Simulation summary

[r²SCAN] ordered Hf0.25Ti0.75, (0001)-oriented slab, about 9 Å thick, with aluminum in place of the outermost hafnium: magnetic moment per atom = 0.50 μ_B/atom
[HSE06] CaRuO3 (Pnma), (100) surface, 11.1 Å film: magnetic moment per atom = 0.40 μ_B/atom
[PBEsol] Ni (nickel): magnetic moment per atom = 0.63 μ_B/atom [lab value: saturation moment per atom = 0.6 μB (bulk)]
[PBE] L12 Fe3Ni: magnetic moment per atom = 1.60 μ_B/atom
[LDA] MnFePdNi (Pmm2), (110)-oriented surface, d_slab = 4.3 Å: magnetic moment per atom = 2.00 μ_B/atom
[vdW-DF] monoclinic chromium trichloride, 2D form, 1 monolayer: magnetic moment per atom = 0.75 μ_B/atom
[LDA (VWN)] NdOI (P4/nmm): magnetic moment per atom = 1.00 μ_B/atom
[PBEsol] Fe2O3 (iron sesquioxide) (R-3c), (10-11)-oriented surface, d_slab = 5.8 Å: magnetic moment per atom = 0.80 μ_B/atom
[PBE] Co, (0001) film, about 8 Å thick: magnetic moment per atom = 1.67 μ_B/atom
[rev-vdW-DF2] Co2Cu (P2/m): magnetic moment per atom = 1.06 μ_B/atom
[r²SCAN] D019 Fe3Ga, (0001)-oriented surface, d_slab = 6.2 Å: magnetic moment per atom = 1.91 μ_B/atom
[AM05] Fe4Co6MnPdNi4 (Fmmm): magnetic moment per atom = 1.62 μ_B/atom
[rVV10] FeI2 (ferrous iodide) (P-3m1), 2D form, 2-layer stack: magnetic moment per atom = 1.33 μ_B/atom
[r2SCAN+rVV10] CdCl2-type cobalt dichloride, 2D form, 4-layer stack: magnetic moment per atom = 1.00 μ_B/atom
[PBE] CoPt, (11-20)-oriented slab, film thickness ~8 Å, {110}-oriented with respect to the parent cubic axes, Ni in place of the outermost Co: magnetic moment per atom = 0.97 μ_B/atom
[PBEsol] epsilon-iron monosilicide (P213), (001)-oriented surface, d_slab = 4.4 Å: magnetic moment per atom = 0.76 μ_B/atom